Calculated properties

[r2SCAN+rVV10] Pb (111) on PbF2 (111) (remark: this method failed a lab check: a work of adhesion's change between two substrates): work of separation = 0.37 J/m², work of adhesion (at most twice the metal's surface energy) = 0.37 J/m², contact angle = 101 degrees
[r2SCAN+rVV10] film of I4/mcm Nb5Si3 (110) on Fm-3m ZrO2 (110) (remark: this method failed a lab check: work of separation): work of separation = 2.05 J/m²
[r2SCAN+rVV10] film of Pnnm CuSe2 (010) on Fm-3m LuS (100): work of separation = 2.77 J/m², shortest distance across = 2.61 Å, contact potential = 2.87 eV
[r2SCAN+rVV10] film of P6_3mc CdSe (10-10) on Fm-3m MgSe (100): work of separation = 0.53 J/m², shortest distance across = 2.67 Å, interface dipole = 0.71 eV
[r2SCAN+rVV10] film of Cmcm YSi (001) on Pbam Ru5Si3 (110): work of separation = 3.51 J/m², shortest distance across = 2.33 Å, contact potential = -1.66 eV
[r2SCAN+rVV10] film of R-3m CdCN2 (01-12) on Cmce Bi2TeO6 (010): work of separation = 0.83 J/m², shortest distance across = 2.25 Å, interface dipole = -1.29 eV
[r2SCAN+rVV10] film of P-3m1 Sb2Te (0001) on Pnma Cd2GeAs4 (100) (remark: this method failed a lab check: work of separation): work of separation = 0.47 J/m²
[r2SCAN+rVV10] film of Pnma NiGe (001) on Pbcn Mo2C (010): work of separation = 3.33 J/m², shortest distance across = 1.96 Å, contact potential = 0.09 eV
[r2SCAN+rVV10] film of C2/m In2Si2O7 (110) on P4/nmm TmOI (001): work of separation = 0.31 J/m², shortest distance across = 3.31 Å, interface dipole = 0.33 eV
[r2SCAN+rVV10] CuZn (110) on AlF3 (01−12) (remark: this method failed a lab check: a work of adhesion's change between two substrates): work of separation = 0.34 J/m², work of adhesion (at most twice the metal's surface energy) = 0.34 J/m², contact angle = 142 degrees
[r2SCAN+rVV10] film of Fm-3m Pt (110) on C2/m In2Ge2O7 (110) (remark: this method failed a lab check: work of separation): work of separation = 1.64 J/m²
[r2SCAN+rVV10] Au (111) on LaInO3 (001) (remark: this method failed a lab check: a work of adhesion's change between two substrates): work of separation = 0.91 J/m², work of adhesion (at most twice the metal's surface energy) = 0.91 J/m², contact angle = 105 degrees
[r2SCAN+rVV10] film of C2/c Cu6Sn5 (001) on F-43m AlSb (110) (remark: this method failed a lab check: work of separation): work of separation = 1.22 J/m²
[r2SCAN+rVV10] P4/mbm Nb3B2(100) on I41/amd HfSiO4(100) (remark: this method failed a lab check: work of separation): work of separation = 2.01 J/m²
[r2SCAN+rVV10] film of R-3m NaScO2 (10-14) on Pmn2_1 Cu2CdSiS4 (110): work of separation = 0.52 J/m², shortest distance across = 2.22 Å, interface dipole = -1.00 eV
[r2SCAN+rVV10] film of Pmn2_1 AgCd2GaS4 (010) on P-3m1 CaMg2As2 (10-11): work of separation = 0.70 J/m², shortest distance across = 2.47 Å, interface dipole = 1.66 eV